Simulation summary

Ga4Se3S (P3m1) | GW (G0W0@PBE) | calculated bandgap 1.93 eV
Hf8C3N3 (C2/m), C2/m order with 33% unlike pairs | DFT-r2SCAN | density of electronic states g(E) within roughly 0.4 eV on either side of the Fermi level 0.424 states/eV per atom
Ge (P6₃/mmc, hexagonal) | PBE+SOC (remark: doubtful) | mean carrier speed at the Fermi energy 12.12 10⁵ m/s
Zn2InAlO5 (P63/mmc) | DFT (LDA) | cell volume per atom 11.1 Å^3/atom